Simulation summary

According to r2SCAN+rVV10, an S atom (bonded to O of the surface; accepting an H bond from O) of adsorbed atomic S on α-quartz SiO2(0001) with 9.7 geminal silanols per nm² (coverage 0.70 per nm²) (remark: at best metastable, as a reacted form is lower) has a sulfur–oxygen bond distance to the surface of 1.81 Å, a H-to-acceptor distance in the hydrogen bond received from oxygen of 1.95 Å and a height above the topmost non-hydrogen atom of the adsorbate-free surface of 1.3 Å.